Relaxed structures from a DFT study of these cases:
- Ti on Si's site with added H near the interface of Si4O5N2 on Si(001)
- Ti on Si's site near the interface of Si4O5N2 on Si(001)

They can include metastable forms and reference structures, such as a clean host or a free molecule. Learned potentials proposed many of the starting structures, and made any amorphous part.

A periodic cell (H6N22O54Si153Ti, charge +2), relaxed in r2SCAN:
236
Lattice="11.5491 0 0 0 11.5491 0 -0.5436 -0.5228 28.8671" pbc="T T T"
O 10.905 7.298 0.168
O 3.291 11.338 0.345
O 0.381 11.358 0.322
Si 10.284 11.43 0.484
Si 2.187 3.556 0.644
Si 9.287 3.852 0.561
O 5.132 6.023 0.597
Si 4.564 7.539 0.644
Si 4.938 11.263 0.609
Si 5.19 3.28 0.814
Si 9.455 7.451 0.991
Si 2.26 7.594 1.002
Si 1.831 11.36 1.125
Si 9.54 1.798 1.816
O 5.537 8.079 1.84
Si 5.457 5.238 2.036
Si 1.776 5.533 2.027
Si 9.524 9.585 1.956
Si 5.475 1.462 2.144
Si 9.362 5.526 2.23
Si 1.814 1.841 2.252
Si 5.514 9.665 2.295
Si 1.796 9.416 2.386
Si 7.566 1.726 3.263
Si 11.326 1.87 3.415
Si 7.372 5.612 3.41
Si 11.382 5.563 3.425
Si 7.596 9.665 3.39
Si 3.629 5.555 3.501
Si 11.309 9.474 3.507
Si 3.681 1.727 3.629
Si 3.661 9.569 3.742
Si 7.463 3.66 4.726
Si 7.471 7.621 4.699
Si 7.557 -0.058 4.823
Si 11.331 7.51 4.809
Si 11.334 11.456 4.797
Si 3.669 3.69 4.923
Si 11.341 3.717 4.872
Si 3.676 7.508 4.877
Si 3.62 11.446 5.062
Si 9.374 7.551 6.126
Si 5.636 -0.11 6.227
Si 9.44 -0.088 6.199
Si 1.715 3.691 6.234
Si 5.619 3.681 6.211
Si 9.364 3.714 6.156
Si 1.709 7.546 6.179
Si 5.618 7.568 6.181
Si 1.64 -0.1 6.258
Si 5.614 5.635 7.546
Si 9.363 5.646 7.523
Si 1.686 9.481 7.535
Si 9.402 9.494 7.507
Si 1.692 1.796 7.617
Si 5.594 1.784 7.596
Si 9.4 1.816 7.569
Si 1.71 5.638 7.57
Si 5.587 9.492 7.553
Si 3.651 1.774 8.919
Si 11.311 1.81 8.935
Si 11.297 5.636 8.886
Si 3.669 5.651 8.903
Si 3.623 9.51 8.874
Si 7.5 9.51 8.92
Si 11.316 9.502 8.883
Si 7.491 1.773 8.963
Si 7.49 5.668 8.957
Si 3.631 7.602 10.247
Si 11.294 7.58 10.215
Si 3.636 -0.144 10.276
Si 7.455 -0.149 10.343
Si 11.311 -0.127 10.265
Si 3.662 3.702 10.251
Si 7.499 3.715 10.273
Si 11.344 3.722 10.277
Si 7.446 7.617 10.306
Si 1.698 -0.117 11.614
Si 1.744 3.697 11.618
Si 5.578 3.741 11.624
Si 9.42 3.657 11.62
Si 1.666 7.535 11.564
Si 9.407 7.615 11.617
Si 5.499 -0.172 11.72
Si 9.414 -0.153 11.667
Si 5.504 7.757 11.68
Si 9.453 5.628 12.845
Si 1.73 5.624 12.949
Si 5.506 5.752 12.85
Si 1.7 9.465 12.876
Si 1.732 1.785 13.019
Si 5.566 1.806 12.988
Si 9.441 1.755 13.046
Si 9.357 9.498 13.062
Si 5.322 9.583 13.279
Si 7.49 5.787 14.063
Si -0.227 5.454 14.252
Si 3.664 5.789 14.314
Si -0.192 9.418 14.339
Si -0.167 1.716 14.432
Si 7.483 1.727 14.375
Si 3.667 1.984 14.372
Si 7.439 9.632 14.506
Ti 3.126 9.566 14.945
Si 7.333 3.85 15.289
Si -0.099 7.38 15.526
Si 7.526 7.566 15.602
Si 3.602 3.913 15.715
Si -0.133 -0.246 15.776
Si 3.861 0.218 15.833
Si -0.269 3.609 15.822
Si 7.645 -0.02 16.04
Si 3.777 7.428 16.041
Si 9.071 3.862 16.766
Si 5.645 4.42 16.812
Si 9.502 7.093 16.78
H 2.204 9.679 16.816
Si 1.68 6.822 16.981
Si 5.836 6.754 17.002
Si 1.885 11.202 16.969
Si 1.688 4.334 17.064
Si 5.64 0.007 17.351
N 9.311 5.434 17.406
Si 9.723 -0.058 17.466
O 8.329 2.779 17.816
O 5.366 10.123 18.167
O 1.341 7.759 18.286
O 6.042 3.933 18.36
N 9.794 7.631 18.413
O 9.504 10.223 18.449
O 10.269 1.111 18.503
N 5.723 1.332 18.506
O 2.019 3.605 18.501
O 6.322 6.939 18.549
Si 6.938 2.609 18.664
Si 9.729 6.005 18.953
Si 1.89 -0.099 19.365
Si 9.414 8.931 19.426
O 11.164 5.441 19.455
O 3.436 8.645 19.52
Si 4.455 9.916 19.528
N 3.597 -0.123 19.617
Si 1.834 8.333 19.713
Si 4.579 1.298 19.835
N 1.083 1.433 19.883
Si 7.177 7.052 19.924
Si 10.898 1.296 20.011
Si 1.957 2.995 20.01
N 7.83 8.66 20.017
N 8.52 5.913 20.133
N 1.221 9.959 20.069
O 7.437 2.346 20.169
N 3.507 2.498 20.584
O 1.402 7.068 20.721
O 7.575 -0.305 20.807
Si 0.473 5.674 20.824
O 10.403 9.006 20.762
O 5.44 9.681 20.783
O 10.63 -0.031 20.881
O 10.198 2.479 20.879
O 1.344 4.253 20.931
H 6.181 6.835 20.971
Si 7.04 9.738 21.07
Si -0.077 10.177 21.188
Si 7.08 1.178 21.27
N 5.396 1.147 21.39
Si 9.042 5.625 21.741
N 10.778 5.844 22.036
H 2.923 0.509 22.103
Si 3.898 1.604 22.103
O 8.658 4.13 22.218
Si 9.302 2.653 22.254
O 8.059 1.619 22.477
O 8.12 6.676 22.565
O 7.329 9.257 22.602
O 0.549 10.378 22.677
Si 7.241 7.802 23.317
O 5.652 7.419 23.368
O 10.239 2.446 23.545
O 3.945 2.054 23.669
Si 10.975 6.151 23.725
H 1.25 4.696 23.769
O 10.809 7.737 24.073
Si 1.018 10.887 24.173
H 7.075 4.37 24.341
N 0.873 5.455 24.322
O 3.23 8.089 24.339
O 2.528 -0.078 24.379
O 9.657 5.524 24.464
O 0.074 0.551 24.654
Si 4.711 7.509 24.682
Si 3.582 1.036 24.928
Si 10.504 1.672 24.935
N 7.843 7.742 24.923
N 0.881 9.48 25.131
N 7.112 4.944 25.172
Si 8.39 6.077 25.315
Si 10.908 8.752 25.341
O 4.922 0.276 25.431
O 4.599 6.026 25.373
O 9.791 9.915 25.426
Si 2.2 8.5 25.545
O 9.211 0.93 25.576
N 5.383 8.618 25.82
O 10.994 2.792 25.982
Si 1.352 5.553 25.975
Si 7.066 8.83 26.029
N 7.277 10.554 26.024
O 3.025 1.94 26.152
Si 5.732 5.144 26.162
O 1.814 7.079 26.23
Si 8.905 11.026 26.22
O 2.475 4.47 26.412
Si 5.942 -0.079 26.653
O 10.876 7.918 26.724
O 2.96 9.382 26.659
N 5.093 3.67 26.795
N 8.867 6.148 26.947
Si 3.4 3.283 27.009
N 0.007 5.261 27.024
Si 4.457 9.102 27.164
O 6.502 1.295 27.315
Si -0.402 3.622 27.347
O 6.284 6.03 27.422
Si 10.454 6.515 27.426
O 7.454 8.382 27.552
O 9.231 11.036 27.821
Si 6.079 2.752 27.916
Si 7.618 6.795 27.936
N 5.098 10.542 27.885
O 0.71 2.826 28.204
O 4.378 7.898 28.226
O 9.889 3.599 28.335
O 7.419 3.46 28.483
H 1.187 7.329 28.522
N 3.183 2.983 28.737

A periodic cell (H6N22O54Si153Ti, charge +2), relaxed in r2SCAN:
236
Lattice="11.5491 0 0 0 11.5491 0 -0.5436 -0.5228 28.8671" pbc="T T T"
O 10.909 7.297 0.168
O 3.3 11.332 0.347
O 0.388 11.351 0.321
Si 10.29 11.425 0.485
Si 2.191 3.556 0.64
Si 9.29 3.851 0.556
O 5.142 6.023 0.595
Si 4.573 7.538 0.643
Si 4.947 11.264 0.609
Si 5.193 3.279 0.808
Si 9.46 7.449 0.991
Si 2.27 7.59 0.997
Si 1.839 11.355 1.121
Si 9.549 1.795 1.811
O 5.55 8.078 1.836
Si 5.466 5.236 2.032
Si 1.786 5.531 2.022
Si 9.534 9.581 1.958
Si 5.485 1.463 2.141
Si 1.825 1.837 2.245
Si 9.371 5.522 2.226
Si 5.527 9.663 2.294
Si 1.807 9.41 2.383
Si 7.578 1.721 3.258
Si 11.339 1.862 3.405
Si 7.382 5.605 3.407
Si 11.395 5.558 3.414
Si 7.608 9.659 3.391
Si 3.639 5.55 3.495
Si 11.322 9.468 3.503
Si 3.691 1.721 3.623
Si 3.672 9.564 3.738
Si 7.479 3.653 4.721
Si 7.487 7.613 4.697
Si 7.573 -0.061 4.82
Si 11.349 7.502 4.802
Si 11.353 11.45 4.788
Si 3.685 3.685 4.915
Si 11.367 3.71 4.854
Si 3.69 7.503 4.872
Si 3.634 11.441 5.056
Si 9.396 3.704 6.133
Si 9.394 7.538 6.118
Si 9.462 -0.096 6.189
Si 1.733 3.681 6.226
Si 5.633 3.672 6.204
Si 1.725 7.536 6.175
Si 5.632 7.558 6.176
Si 5.651 11.432 6.221
Si 1.656 -0.109 6.253
Si 9.438 1.815 7.549
Si 5.63 5.625 7.538
Si 9.402 5.624 7.505
Si 1.704 9.473 7.53
Si 5.606 9.484 7.544
Si 9.432 9.483 7.493
Si 1.711 1.789 7.611
Si 5.611 1.777 7.589
Si 1.73 5.626 7.564
Si 3.668 1.764 8.916
Si 7.529 1.779 8.926
Si 11.338 1.797 8.935
Si 3.685 5.635 8.902
Si 7.527 5.631 8.921
Si 11.325 5.622 8.89
Si 3.643 9.498 8.865
Si 7.529 9.496 8.896
Si 11.338 9.489 8.884
Si 3.645 7.591 10.237
Si 7.523 7.576 10.246
Si 11.334 7.569 10.221
Si 3.647 -0.158 10.27
Si 7.522 -0.139 10.288
Si 11.344 -0.142 10.269
Si -0.185 3.706 10.282
Si 3.67 3.688 10.257
Si 7.508 3.698 10.265
Si 1.722 -0.138 11.637
Si 5.569 -0.125 11.63
Si 9.428 3.646 11.608
Si 1.758 3.672 11.638
Si 5.586 3.712 11.63
Si 1.696 7.537 11.592
Si 9.442 7.603 11.617
Si 5.583 7.659 11.582
Si 9.442 -0.161 11.666
Si 9.464 5.613 12.835
Si 5.512 5.72 12.859
Si 1.683 9.46 12.94
Si 1.736 1.76 13.048
Si 5.559 1.782 13.006
Si 9.439 1.752 13.035
Si 1.737 5.608 12.957
Si 5.665 9.546 13.028
Si 9.421 9.49 13.069
Si 7.505 5.771 14.058
Si -0.229 5.429 14.255
Si 3.667 5.749 14.333
Si -0.194 1.688 14.438
Si 7.485 1.717 14.377
Si 3.667 1.862 14.429
Si -0.177 9.402 14.39
Si 7.54 9.625 14.528
Ti 3.639 9.43 14.553
Si 7.327 3.842 15.287
Si -0.127 7.351 15.532
Si 7.512 7.545 15.601
Si 3.591 3.853 15.739
Si -0.17 -0.259 15.805
Si -0.274 3.592 15.826
Si 3.775 0.019 15.878
Si 7.625 -0.01 16.064
Si 3.721 7.426 16.066
Si 9.061 3.85 16.774
Si 5.634 4.416 16.812
Si 9.48 7.078 16.788
Si 1.743 0.201 17.047
H 1.595 1.694 17.028
Si 1.634 6.833 16.997
Si 5.803 6.756 16.999
Si 1.675 4.345 17.096
Si 5.6 -0.011 17.36
N 9.292 5.42 17.419
Si 9.698 -0.048 17.486
O 8.31 2.761 17.81
O 5.37 10.124 18.218
O 1.319 7.83 18.265
O 6.043 3.942 18.359
N 9.762 7.629 18.419
O 10.261 1.113 18.529
N 5.683 1.343 18.491
O 6.31 6.94 18.54
O 9.468 10.227 18.46
O 1.989 3.673 18.559
Si 6.916 2.601 18.659
Si 9.705 6.003 18.964
Si 1.853 -0.055 19.392
Si 9.385 8.933 19.433
O 11.145 5.449 19.463
O 3.409 8.665 19.538
N 3.569 -0.105 19.634
Si 4.429 9.934 19.56
Si 1.803 8.371 19.71
Si 4.551 1.315 19.837
Si 7.15 7.052 19.925
Si 10.871 1.317 20.047
N 1.05 1.478 19.974
N 7.801 8.66 20.029
Si 1.929 3.027 20.056
N 8.495 5.912 20.141
N 1.19 9.99 20.073
O 7.416 2.337 20.162
N 3.491 2.522 20.598
O 1.367 7.098 20.705
O 7.552 -0.303 20.816
Si 0.451 5.699 20.832
O 10.378 9.017 20.764
O 5.41 9.688 20.819
O 10.593 -0.015 20.909
O 10.147 2.5 20.893
O 1.329 4.29 20.979
H 6.149 6.827 20.966
Si 7.014 9.742 21.083
Si -0.107 10.192 21.194
Si 7.055 1.181 21.273
N 5.374 1.157 21.389
Si 9.02 5.634 21.75
N 10.754 5.862 22.04
H 2.904 0.527 22.114
Si 3.882 1.617 22.108
O 8.627 4.147 22.243
Si 9.264 2.667 22.271
O 8.02 1.634 22.487
O 8.104 6.691 22.571
O 7.318 9.27 22.616
O 0.53 10.378 22.683
Si 7.231 7.814 23.326
O 5.643 7.426 23.372
O 10.208 2.452 23.556
O 3.939 2.061 23.677
H 1.262 4.729 23.749
Si 10.964 6.16 23.727
O 10.798 7.745 24.077
Si 1.007 10.892 24.173
H 7.072 4.379 24.34
N 0.865 5.465 24.319
O 3.223 8.097 24.343
O 2.518 -0.073 24.381
O 9.652 5.531 24.471
O 0.063 0.558 24.651
Si 4.703 7.516 24.686
Si 3.575 1.038 24.929
Si 10.494 1.676 24.939
N 7.836 7.748 24.93
N 0.875 9.487 25.136
N 7.107 4.951 25.173
Si 8.384 6.084 25.319
Si 10.902 8.758 25.344
O 4.914 0.276 25.432
O 4.593 6.033 25.378
O 9.786 9.921 25.429
Si 2.194 8.507 25.549
O 9.206 0.936 25.591
N 5.378 8.625 25.822
O 10.996 2.796 25.98
Si 1.35 5.558 25.971
Si 7.06 8.835 26.036
N 7.273 10.557 26.027
O 3.022 1.941 26.156
Si 5.728 5.151 26.162
O 1.812 7.084 26.233
Si 8.901 11.028 26.226
O 2.472 4.474 26.409
Si 5.938 -0.075 26.651
O 10.873 7.924 26.728
O 2.954 9.387 26.665
N 5.091 3.675 26.792
Si 3.399 3.287 27.005
N 0.005 5.265 27.02
N 8.864 6.153 26.951
Si 4.452 9.108 27.165
O 6.5 1.3 27.309
Si -0.401 3.626 27.343
O 6.282 6.033 27.424
Si 10.453 6.518 27.425
O 7.447 8.387 27.56
O 9.23 11.03 27.826
Si 6.079 2.756 27.911
Si 7.616 6.798 27.94
N 5.098 10.546 27.885
O 0.71 2.831 28.203
O 4.378 7.904 28.228
O 9.889 3.602 28.33
O 7.42 3.459 28.483
H 1.196 7.326 28.518
N 3.186 2.986 28.734

A periodic cell (H6N22O54Si153Ti), relaxed in r2SCAN:
236
Lattice="11.5491 0 0 0 11.5491 0 -0.5436 -0.5228 28.8671" pbc="T T T"
O 10.892 7.291 0.164
O 0.373 11.347 0.297
O 3.279 11.321 0.32
Si 10.278 11.418 0.493
Si 9.28 3.844 0.566
O 5.126 6.017 0.588
Si 4.548 7.528 0.648
Si 4.922 11.244 0.625
Si 2.179 3.556 0.666
Si 5.18 3.276 0.832
Si 9.444 7.446 0.999
Si 2.246 7.582 1.015
Si 1.822 11.347 1.12
Si 9.529 1.784 1.8
O 5.522 8.064 1.84
Si 5.445 5.232 2.037
Si 1.761 5.521 2.03
Si 9.518 9.579 1.951
Si 5.455 1.447 2.136
Si 1.804 1.822 2.239
Si 9.346 5.516 2.222
Si 5.499 9.655 2.288
Si 1.784 9.417 2.378
Si 7.552 1.71 3.255
Si 11.307 1.85 3.409
Si 7.359 5.601 3.412
Si 11.359 5.551 3.431
Si 7.583 9.646 3.385
Si 3.619 5.551 3.506
Si 11.298 9.448 3.509
Si 3.664 1.715 3.633
Si 3.653 9.558 3.741
Si 7.454 3.64 4.718
Si 7.457 7.604 4.7
Si 7.541 -0.074 4.814
Si 11.303 7.492 4.812
Si 11.309 11.439 4.783
Si 3.657 3.677 4.918
Si 11.305 3.692 4.861
Si 3.657 7.503 4.874
Si 3.599 11.439 5.054
Si 9.353 7.524 6.143
Si 1.68 3.669 6.21
Si 5.615 3.661 6.205
Si 9.336 3.688 6.183
Si 1.685 7.523 6.177
Si 5.601 7.547 6.181
Si 1.616 11.427 6.244
Si 5.618 11.416 6.22
Si 9.422 11.432 6.201
Si 5.613 5.612 7.542
Si 1.651 9.465 7.521
Si 5.566 9.471 7.55
Si 9.373 9.468 7.521
Si 1.658 1.78 7.593
Si 5.591 1.761 7.587
Si 9.369 1.772 7.594
Si 1.674 5.605 7.55
Si 9.336 5.628 7.559
Si 3.629 1.765 8.872
Si 11.299 1.781 8.945
Si 3.641 5.586 8.854
Si 11.288 5.616 8.91
Si 3.589 9.486 8.851
Si 7.467 9.476 8.938
Si 11.296 9.477 8.889
Si 7.457 1.711 9.005
Si 7.457 5.65 9.001
Si 3.598 -0.138 10.219
Si 3.653 3.664 10.243
Si 3.57 7.531 10.162
Si 11.281 7.572 10.246
Si 11.292 -0.159 10.283
Si 7.482 3.672 10.288
Si 11.335 3.692 10.293
Si 7.392 7.616 10.369
Si 7.391 11.321 10.415
Si 1.704 -0.163 11.597
Si 1.747 3.645 11.624
Si 9.404 3.64 11.626
Si 5.563 3.655 11.633
Si 1.68 7.532 11.564
Si 9.392 7.616 11.643
Si 9.397 -0.169 11.689
Si 5.359 7.69 11.653
Si 5.37 11.272 11.752
Si 9.455 5.618 12.85
Si 5.478 5.688 12.829
Si 1.73 5.59 12.931
Si 2.072 9.45 12.88
Si 1.752 1.73 13.032
Si 5.542 1.714 13.01
Si 9.444 1.75 13.059
Si 9.549 9.497 13.1
Si 4.619 9.455 13.207
Si 7.469 5.784 14.022
Si -0.219 5.429 14.242
Si 3.664 5.647 14.307
Si 0.087 9.421 14.338
Si -0.161 1.688 14.429
Si 7.481 1.716 14.374
Si 3.682 1.79 14.432
Si 7.644 9.708 14.564
Si 7.357 3.861 15.283
Si -0.057 7.373 15.49
Si 7.605 7.558 15.599
Si 3.608 3.79 15.746
Ti 5.397 9.274 15.655
Si -0.086 -0.26 15.796
Si 3.854 -0.137 15.765
Si -0.24 3.594 15.825
Si 3.706 7.476 15.847
Si 7.699 0.031 16.119
Si 9.108 3.868 16.751
Si 5.643 4.429 16.783
Si 9.57 7.089 16.774
Si 1.864 0.154 17.002
H 1.851 1.655 17.017
Si 1.7 6.841 16.95
Si 5.833 6.784 16.968
Si 1.721 4.345 17.083
Si 5.589 0.132 17.296
N 9.368 5.436 17.404
Si 9.773 -0.03 17.484
O 8.353 2.812 17.831
O 5.338 10.126 18.034
O 1.378 7.825 18.234
O 6.066 3.983 18.345
N 9.84 7.637 18.41
O 10.321 1.137 18.534
N 5.731 1.382 18.519
O 6.349 6.962 18.517
O 9.569 10.246 18.473
O 2.025 3.7 18.572
Si 6.957 2.658 18.665
Si 9.762 6.009 18.946
Si 1.904 -0.052 19.347
Si 9.466 8.941 19.417
O -0.361 5.446 19.47
O 3.456 8.672 19.484
Si 4.466 9.944 19.453
N 3.627 -0.094 19.6
Si 1.849 8.373 19.675
Si 4.593 1.327 19.847
Si 7.206 7.075 19.891
Si 10.93 1.323 20.045
N 1.107 1.479 19.963
N 7.873 8.679 19.994
Si 1.972 3.036 20.054
N 8.54 5.929 20.119
N 1.248 9.992 20.056
O 7.438 2.386 20.177
N 3.53 2.525 20.612
O 1.416 7.104 20.684
O 5.486 9.716 20.677
O 7.607 -0.275 20.8
Si 0.494 5.706 20.832
O 10.442 9.016 20.764
O 10.656 -0.012 20.908
O 10.203 2.499 20.902
H 6.203 6.87 20.936
O 1.369 4.295 20.993
Si 7.071 9.761 21.03
Si -0.042 10.194 21.182
Si 7.094 1.203 21.267
N 5.415 1.157 21.4
Si 9.052 5.653 21.733
N 10.786 5.881 22.034
H 2.956 0.504 22.108
Si 3.917 1.61 22.115
O 8.668 4.16 22.218
Si 9.305 2.68 22.267
O 8.061 1.647 22.483
O 8.116 6.702 22.544
O 7.307 9.27 22.569
O 0.585 10.373 22.675
Si 7.231 7.82 23.3
O 5.642 7.432 23.358
O 10.229 2.47 23.566
O 3.954 2.06 23.68
Si 10.973 6.169 23.727
H 1.229 4.696 23.768
O 10.81 7.752 24.078
Si 1.022 10.893 24.175
H 7.072 4.38 24.329
N 0.867 5.462 24.321
O 3.224 8.089 24.335
O 2.526 -0.063 24.385
O 9.646 5.543 24.448
O 0.063 0.554 24.633
Si 4.707 7.511 24.681
Si 3.582 1.046 24.942
Si 10.501 1.676 24.945
N 7.834 7.757 24.905
N 0.881 9.49 25.137
N 7.106 4.954 25.161
Si 8.381 6.091 25.308
O 4.916 0.277 25.438
O 4.597 6.022 25.36
Si 10.907 8.763 25.351
O 9.787 9.922 25.427
Si 2.198 8.502 25.546
O 9.209 0.93 25.58
N 5.376 8.616 25.818
O 11.004 2.788 25.99
Si 1.345 5.552 25.978
Si 7.057 8.836 26.025
N 7.268 10.559 26.018
O 3.018 1.951 26.156
Si 5.727 5.141 26.16
O 1.807 7.081 26.222
Si 8.896 11.027 26.231
O 2.471 4.473 26.408
Si 5.931 -0.081 26.669
O 10.875 7.922 26.727
O 2.962 9.383 26.653
N 5.088 3.671 26.796
N 8.862 6.161 26.934
Si 3.393 3.29 27.029
N -0.004 5.261 27.016
Si 4.454 9.095 27.174
O 6.489 1.297 27.317
Si -0.405 3.622 27.359
O 6.282 6.036 27.407
Si 10.448 6.516 27.427
O 7.451 8.384 27.541
O 9.216 11.028 27.823
Si 6.066 2.753 27.934
Si 7.615 6.797 27.939
N 5.095 10.532 27.889
O 0.707 2.832 28.211
O 4.364 7.878 28.216
O 9.872 3.602 28.322
O 7.415 3.46 28.474
H 1.182 7.303 28.528
N 3.174 2.988 28.741

A periodic cell (H6N22O54Si153Ti), relaxed in r2SCAN:
236
Lattice="11.5491 0 0 0 11.5491 0 -0.5436 -0.5228 28.8671" pbc="T T T"
O 10.924 7.29 0.162
O 0.405 11.343 0.285
O 3.315 11.319 0.311
Si 10.312 11.412 0.492
Si 9.309 3.838 0.56
O 5.158 6.023 0.58
Si 4.58 7.534 0.642
Si 4.957 11.25 0.615
Si 2.202 3.559 0.65
Si 5.205 3.282 0.823
Si 9.48 7.444 1.002
Si 2.28 7.589 0.995
Si 1.856 11.347 1.103
Si 9.575 1.785 1.803
O 5.56 8.068 1.832
Si 5.482 5.237 2.025
Si 1.8 5.53 2.002
Si 9.565 9.576 1.956
Si 5.496 1.452 2.122
Si 1.847 1.82 2.214
Si 9.393 5.509 2.222
Si 5.544 9.661 2.276
Si 1.829 9.42 2.362
Si 7.593 1.716 3.247
Si 11.372 1.853 3.398
Si 7.399 5.602 3.401
Si 11.424 5.557 3.414
Si 7.625 9.649 3.379
Si 3.654 5.562 3.484
Si 11.355 9.452 3.503
Si 3.704 1.715 3.61
Si 3.696 9.564 3.725
Si 7.502 3.645 4.712
Si 7.508 7.604 4.69
Si 7.592 -0.067 4.805
Si 11.414 3.699 4.84
Si 11.374 7.495 4.799
Si 11.381 11.444 4.772
Si 3.702 3.682 4.88
Si 3.706 7.51 4.857
Si 3.648 11.445 5.037
Si 9.44 3.699 6.109
Si 9.422 7.526 6.113
Si 9.491 -0.105 6.172
Si 1.778 3.674 6.233
Si 5.634 3.668 6.18
Si 1.752 7.528 6.18
Si 5.647 7.55 6.166
Si 5.664 11.426 6.205
Si 1.682 11.433 6.25
Si 9.486 1.812 7.524
Si 5.639 5.612 7.523
Si 9.446 5.609 7.495
Si 1.725 9.47 7.528
Si 5.625 9.478 7.529
Si 9.461 9.474 7.48
Si 1.752 1.773 7.62
Si 5.616 1.775 7.565
Si 1.774 5.622 7.574
Si 7.553 1.81 8.858
Si 11.375 1.794 8.94
Si 3.72 5.639 8.939
Si 7.546 5.582 8.87
Si 11.37 5.607 8.893
Si 3.669 9.491 8.867
Si 7.553 9.49 8.872
Si 11.366 9.48 8.882
Si 3.704 1.734 8.951
Si 7.561 -0.094 10.2
Si 7.561 7.523 10.167
Si -0.137 7.56 10.219
Si -0.148 -0.153 10.272
Si -0.17 3.698 10.301
Si 3.685 3.674 10.275
Si 7.525 3.682 10.258
Si 3.675 7.623 10.286
Si 3.689 11.341 10.321
Si 9.471 7.54 11.516
Si 5.676 -0.146 11.632
Si 9.452 -0.122 11.594
Si 9.428 3.64 11.618
Si 5.606 3.681 11.628
Si 5.671 7.635 11.582
Si 1.751 -0.198 11.691
Si 1.772 3.662 11.659
Si 1.73 7.591 11.668
Si 9.458 5.616 12.842
Si 6.581 9.52 12.794
Si 9.175 9.461 12.84
Si 5.539 5.692 12.864
Si 9.434 1.743 13.046
Si 5.569 1.755 13.024
Si 1.749 5.61 12.975
Si 1.74 1.737 13.06
Si 1.722 9.474 13.138
Si 7.5 5.792 14.075
Ti 4.237 9.348 14.22
Si -0.236 5.445 14.252
Si 3.692 5.726 14.336
Si 11.166 9.421 14.336
Si -0.201 1.696 14.444
Si 7.477 1.717 14.39
Si 3.666 1.78 14.442
Si 6.597 9.64 15.196
Si 7.31 3.852 15.311
Si -0.185 7.387 15.51
Si 3.596 3.801 15.741
Si 7.443 7.522 15.683
Si -0.247 -0.264 15.8
Si 3.778 -0.186 15.783
Si -0.293 3.608 15.838
Si 3.769 7.531 15.963
Si 7.555 0.063 16.158
Si 9.041 3.86 16.78
Si 5.594 4.387 16.84
Si 9.459 7.099 16.799
Si 1.657 6.903 16.9
Si 1.745 0.11 16.971
H 1.695 1.613 16.97
Si 5.736 6.696 17.041
Si 1.68 4.371 17.058
Si 5.514 0.053 17.376
N 9.259 5.438 17.426
Si 9.65 -0.044 17.501
O 8.283 2.776 17.834
O 1.346 7.842 18.219
O 5.361 10.178 18.263
O 6.026 3.96 18.402
N 9.748 7.639 18.439
O 10.212 1.115 18.547
N 5.608 1.395 18.518
O 1.976 3.713 18.546
O 9.433 10.236 18.489
O 6.226 6.923 18.593
Si 6.886 2.613 18.675
Si 9.675 6.009 18.964
Si 1.821 -0.052 19.337
O 11.11 5.442 19.461
Si 9.354 8.937 19.45
O 3.39 8.687 19.552
Si 4.404 9.962 19.579
N 3.527 -0.084 19.651
Si 1.783 8.382 19.674
Si 4.504 1.341 19.857
N 1.024 1.491 19.928
Si 7.112 7.046 19.943
Si 10.849 1.325 20.044
Si 1.901 3.044 20.03
N 7.766 8.658 20.041
N 1.152 9.994 20.038
N 8.469 5.916 20.149
O 7.394 2.326 20.175
N 3.449 2.546 20.617
O 1.335 7.109 20.67
O 7.515 -0.3 20.84
Si 0.428 5.707 20.814
O 10.344 9.033 20.787
O 5.373 9.699 20.849
O 10.593 0.002 20.93
O 10.129 2.504 20.903
O 1.303 4.3 20.969
H 6.143 6.826 21.015
Si 6.98 9.741 21.096
Si -0.116 10.197 21.186
Si 7.017 1.185 21.29
N 5.334 1.175 21.409
Si 9.009 5.637 21.75
N 10.742 5.866 22.036
H 2.852 0.557 22.129
Si 3.839 1.639 22.122
Si 9.242 2.666 22.277
O 8.613 4.151 22.25
O 7.99 1.642 22.499
O 8.108 6.695 22.581
O 7.3 9.27 22.627
O 0.547 10.369 22.67
Si 7.229 7.813 23.334
O 5.644 7.412 23.379
O 10.185 2.448 23.561
O 3.913 2.076 23.691
H 1.258 4.728 23.733
Si 10.961 6.16 23.723
O 10.799 7.746 24.07
Si 1.013 10.887 24.163
H 7.078 4.38 24.34
N 0.865 5.462 24.307
O 3.23 8.09 24.338
O 2.52 -0.076 24.389
O 9.654 5.532 24.472
O 0.06 0.553 24.625
Si 4.708 7.51 24.694
Si 3.575 1.04 24.942
Si 10.495 1.671 24.939
N 7.839 7.749 24.934
N 0.88 9.482 25.126
N 7.111 4.952 25.172
Si 8.388 6.085 25.325
Si 10.907 8.755 25.341
O 4.923 0.279 25.421
O 4.598 6.028 25.385
O 9.793 9.919 25.427
Si 2.199 8.501 25.543
O 9.216 0.928 25.601
N 5.381 8.623 25.821
O 11.017 2.787 25.973
Si 1.355 5.547 25.962
Si 7.062 8.833 26.042
N 7.278 10.555 26.022
O 3.028 1.934 26.173
Si 5.735 5.145 26.17
O 1.816 7.075 26.216
Si 8.905 11.02 26.237
O 2.481 4.464 26.389
Si 5.94 -0.076 26.651
O 10.882 7.915 26.719
O 2.96 9.381 26.655
N 5.101 3.671 26.793
Si 3.406 3.287 27.021
N 0.011 5.256 27.006
N 8.873 6.154 26.951
Si 4.457 9.107 27.169
O 6.503 1.3 27.301
Si -0.386 3.616 27.343
O 6.298 6.034 27.42
Si 10.464 6.51 27.424
O 7.454 8.384 27.562
O 9.23 11.012 27.831
Si 6.086 2.753 27.925
N 5.107 10.543 27.875
Si 7.629 6.796 27.953
O 0.732 2.831 28.195
O 4.385 7.894 28.216
O 9.896 3.59 28.312
O 7.437 3.45 28.477
H 1.217 7.318 28.509
N 3.198 2.995 28.736
